HfTiO4 in Pc by PBEsol -> separation of the closest pair of atoms 1.876 Å
monoclinic ordered Ta$_{0.5}$Nb$_{0.5}$As$_{0.5}$P$_{0.5}$ in #7 by r2SCAN -> separation of the closest pair of atoms 2.553 Å
MgSnO3 in C2/m by PBEsol -> separation of the closest pair of atoms 1.923 Å
monoclinic ordered Ga$_{0.5}$Al$_{0.5}$As in #5 by PBE -> separation of the closest pair of atoms 2.482 Å
monoclinic Al$_4$Li$_9$ in #12 by PBEsol -> separation of the closest pair of atoms 2.681 Å
Ni3Sn4 in C2/m by PBEsol -> separation of the closest pair of atoms 2.518 Å
CoPdGeSi in P21 by PBEsol -> separation of the closest pair of atoms 2.392 Å
Ti5VN6 in C2/m by r2SCAN -> separation of the closest pair of atoms 2.066 Å
monoclinic Ni$_3$Te$_2$ in #11 by PBEsol -> separation of the closest pair of atoms 2.482 Å
monoclinic V$_2$Hf$_2$CN$_3$ in #12 by PBEsol -> separation of the closest pair of atoms 2.007 Å
β-V$_2$Mn$_2$O$_7$ by r2SCAN -> separation of the closest pair of atoms 1.715 Å
monoclinic Co$_3$PtPd$_2$O$_6$ in #12 by LDA -> separation of the closest pair of atoms 1.862 Å
monoclinic Ga$_4$InAlP$_4$As$_2$ in #8 by PBEsol -> separation of the closest pair of atoms 2.341 Å
monoclinic ordered Sn$_{0.5}$Ge$_{0.5}$O$_2$ in #14 by PBEsol -> separation of the closest pair of atoms 1.871 Å
monoclinic ordered Zr$_{0.5}$Ti$_{0.5}$O$_2$ in #7 by PBE -> separation of the closest pair of atoms 1.840 Å
monoclinic Te$_8$S in #5 by PBEsol -> separation of the closest pair of atoms 2.524 Å